| Compound | System | Theory | ⟨Z*⟩ of In [e] | ⟨Z*⟩ of Zr [e] | ⟨Z*⟩ of O [e] |
|---|---|---|---|---|---|
| monoclinic (P21/c) ZrO2 with In on 12.5% of the cation sites and compensating vacancies on 3.12% of the O sites | stress-free, one quasi-random Zr28In4O62 cell | r²SCAN+rVV10 | 3.60 | 5.21 | -2.59 |